First-principles data

At the r2SCAN+rVV10 level, a freestanding (100)-oriented antipolar Pbca HfO2 thin film with a thickness of 6 cation layers (orientation given for a 10.0 × 5.2 × 5.0 Å bulk cell, excess oxygen bound as peroxide, 2 O per 26 Å² cell on each surface) (remark: not checked against measurements) shows an avg. cation Bader charge, cation layer no. 1 from higher-vacuum-level surface of 2.58 e, an avg. cation Bader charge, cation layer no. 2 from higher-vacuum-level surface of 2.66 e, an avg. cation Bader charge, cation layer no. 3 from higher-vacuum-level surface of 2.66 e, an avg. cation Bader charge, cation layer no. 4 from higher-vacuum-level surface of 2.66 e, an avg. cation Bader charge, cation layer no. 5 from higher-vacuum-level surface of 2.66 e and an avg. cation Bader charge, cation layer no. 6 from higher-vacuum-level surface of 2.66 e.
At the r2SCAN+rVV10 level, a free-standing ZrO2 slab (parent phase: non-polar orthorhombic Pbcn, orientation: (111), cation layers: 5) (indices w.r.t. 5.0×5.6×5.2 Å cell, O swapped for 2 F on both sides, 2× per side per 48 Å²) (remark: not checked against measurements; the Pbcn crystal isn't quite a minimum) shows a ⟨q_Bader⟩ of cations in cation layer 1 (surface layer = 1, average of both faces) of 2.71 e, a ⟨q_Bader⟩ of cations in cation layer 2 (surface layer = 1, average of both faces) of 2.69 e and a ⟨q_Bader⟩ of cations in cation layer 3 (surface layer = 1, average of both faces) of 2.69 e.
At the r2SCAN+rVV10 level, a freestanding Ga2O3 membrane with (010) faces and 9 cation layers, taken from the β polymorph (C2/m) (orientation given in the axes of a 12.2 × 3.0 × 5.8 Å cell, both faces clean) (remark: not checked against measurements) shows a ⟨q_Bader⟩ of cations in cation layer 1 (surface layer = 1, average of both faces) of 1.88 e, a ⟨q_Bader⟩ of cations in cation layer 2 (surface layer = 1, average of both faces) of 1.92 e, a ⟨q_Bader⟩ of cations in cation layer 3 (surface layer = 1, average of both faces) of 1.95 e, a ⟨q_Bader⟩ of cations in cation layer 4 (surface layer = 1, average of both faces) of 1.95 e and a ⟨q_Bader⟩ of cations in cation layer 5 (surface layer = 1, average of both faces) of 1.95 e.
At the r2SCAN+rVV10 level, a free-standing (111) slab of monoclinic (P21/c) Hf0.5Zr0.5O2 with 2 cation layers (interleaved Hf and Zr planes, each face modified by 4 replacement(s) of one O with 2 F per 49 Å² cell) (remark: not checked against measurements; it may have no barrier to the lower form; only metastable) shows an avg. cation Bader charge, cation layer no. 1 from higher-vacuum-level surface of 2.74 e and an avg. cation Bader charge, cation layer no. 2 from higher-vacuum-level surface of 2.74 e.
At the r2SCAN+rVV10 level, a free-standing (001) film of 4 cation layers cut from θ (C2/m) Al2O3 (indexed on a 11.8 × 2.9 × 5.6 Å cell, bare) (remark: not checked against measurements; it may have no barrier to the lower form; only metastable) shows a ⟨q_Bader⟩ of cations in cation layer 1 (surface layer = 1, average of both faces) of 2.49 e and a ⟨q_Bader⟩ of cations in cation layer 2 (surface layer = 1, average of both faces) of 2.50 e.
According to r2SCAN+rVV10, an unsupported 5-cation-layer slab model of the (100) surface of cubic fluorite CeO2 (Fm-3m) (adsorbate-free) (remark: not checked against measurements) has a ⟨q_Bader⟩ of cations in cation layer 1 (surface layer = 1, average of both faces) of 2.33 e, a ⟨q_Bader⟩ of cations in cation layer 2 (surface layer = 1, average of both faces) of 2.38 e and a ⟨q_Bader⟩ of cations in cation layer 3 (surface layer = 1, average of both faces) of 2.38 e.